## the reaction SiBr2CH3* → CH3* + SiBr2* on Si-terminated NbSi2(10-12)
RPBE//rev-vdW-DF2 results
Ea from the adsorbed reactant: 1.03 eV

## decomposition of adsorbed CH3C(C)CH to adsorbed CH3CCH and adsorbed atomic carbon on Al/Ni-terminated NiAl(110)
r2SCAN+rVV10//rev-vdW-DF2 results
remark: the same calculation in rev-vdW-DF2 missed its lab check
Ea from the adsorbed reactant: 0.91 eV

## the reaction Ni(acac)2* → Ni(CH3C(O)CHC(CH2)O)(acac)* + H* on Ni/Si-terminated NiSi(111) precovered with 2.6 Si per nm², 1.54 nm² cell, acac: acetylacetonate
r2SCAN+rVV10//rev-vdW-DF2 results
remark: the same calculation in rev-vdW-DF2 missed its lab check on clean surfaces' barriers
Ea from the adsorbed reactant: 1.56 eV
saddle-point energy with respect to the gaseous reactant: -0.82 eV

## MoO(NH3)Cl3* → MoOCl3* + NH3* on the Mo/N-terminated β-Mo2N(001) surface
rev-vdW-DF2 results
remark: this method missed its lab check; only an estimate, as no saddle converged
Ea from the adsorbed reactant: 0.99 eV

## cyclo[CCCH2CH2CCCH2CH]_ads → cyclo[CCCH2CH2CCCHCH]_ads + H_ads at the ruthenium (0001) surface
r2SCAN+rVV10//rev-vdW-DF2 results
remark: the same calculation in rev-vdW-DF2 missed its lab check
Ea from the adsorbed reactant: 0.66 eV

## surface decomposition of SiF3* to SiF2* + F* on the Si termination of TaSi2(10-12)
RPBE//rev-vdW-DF2 results
remark: the top lies below the separated reactants or products
Ea from the adsorbed reactant: 0.26 eV

## loss of one H atom from adsorbed NH3 to the Mo(110) surface, leaving NH2* and H*, at a CO precoverage of 12.5 per nm², lateral cell area: 1.12 nm²
RPBE//rev-vdW-DF2 results
remark: the reactant is unbound in this method, so this means little
Ea from the adsorbed reactant: 1.27 eV

## AlH3Br* dissociation to AlH3* + Br* on the (110) face of the γ phase of TiAl, Al-terminated
RPBE//rev-vdW-DF2 results
remark: a bond is so stretched that an adsorbate may be little more than its pieces
Ea from the adsorbed reactant: 0.66 eV

## reaction iPr-amd* → CH3CH(CH3)NCCH3* + CH3CH(CH3)N* on Al-terminated θ-CuAl2(001), iPr-amd: N,N'-diisopropylacetamidinate
rev-vdW-DF2 results
remark: this method missed its lab check
Ea from the adsorbed reactant: 0.38 eV

## the reaction AlHCl* → AlH* + Cl* on Al-terminated RuAl(100)
optB88-vdW//rev-vdW-DF2 results
remark: the same calculation in rev-vdW-DF2 missed its lab check
Ea from the adsorbed reactant: 0.47 eV

## reaction Rh(hfac)(CO)2* → Rh(CF3C(O)CC(CF3)O)(CO)2* + H* on Rh(111), hfac: hexafluoroacetylacetonate
optB88-vdW//rev-vdW-DF2 results
remark: the same calculation in rev-vdW-DF2 missed its lab check
Ea from the adsorbed reactant: 1.49 eV
saddle-point energy with respect to the gaseous reactant: -1.92 eV

## SiH3I* → SiH3* + I* on Si-terminated C54-TiSi2(111) (15.4 preadsorbed Si/nm²), lateral cell area: 1.36 nm²
rev-vdW-DF2 results
remark: this method missed its lab check on clean surfaces' barriers; the surface itself rearranges; the layer is metastable
Ea from the adsorbed reactant: 0.39 eV
saddle-point energy with respect to the gaseous reactant: -0.12 eV

## reaction Mo((CH3)3CN)* → Mo* + (CH3)3CN* on Si-terminated tetragonal MoSi2(112)
r2SCAN+rVV10//rev-vdW-DF2 results
remark: the same calculation in rev-vdW-DF2 missed its lab check; a much lower path may exist
Ea from the adsorbed reactant: 1.81 eV

## the reaction SiH* → H* + Si* on Ir(111)
rev-vdW-DF2 results
remark: this method missed its lab check; the saddle is mainly another motion than the bond's breaking
Ea from the adsorbed reactant: 0.69 eV

## CH2C* dissociation into CH2* and C* on the Ru/Si-terminated (110) surface of CsCl-type RuSi
optB88-vdW//rev-vdW-DF2 results
remark: the same calculation in rev-vdW-DF2 missed its lab check
Ea from the adsorbed reactant: 2.21 eV

## elementary step CH2NC* → CH2* + CN* on CoSi(100) with mixed Co/Si termination
RPBE//rev-vdW-DF2 results
Ea from the adsorbed reactant: 1.01 eV

## the reaction cyclo[CH(SiH2)CHCHCHCH]* → cyclo[CH(SiH)CHCHCHCH]* + H* on Ni-terminated δ-Ni2Si(100) (axes b < a < c)
optB88-vdW//rev-vdW-DF2 results
remark: the same calculation in rev-vdW-DF2 missed its lab check
Ea from the adsorbed reactant: 0.29 eV

## SiH2I_ad → SiHI_ad + H_ad on RhSi(011) (MnP-type, Si-terminated, axes b < a < c)
optB88-vdW//rev-vdW-DF2 results
remark: the same calculation in rev-vdW-DF2 missed its lab check
Ea from the adsorbed reactant: 0.42 eV

## decomposition of chemisorbed or physisorbed CHCC to surface-bound CCC and H on Al/Co-terminated CoAl(110)
RPBE//rev-vdW-DF2 results
remark: the program warned about an electronic state
Ea from the adsorbed reactant: 0.69 eV

## elementary step Sc(CH3)Br2* → ScBr2* + CH3* on Al3Sc(111) with mixed Al/Sc termination
rev-vdW-DF2 results
remark: this method missed its lab check
Ea from the adsorbed reactant: 0.58 eV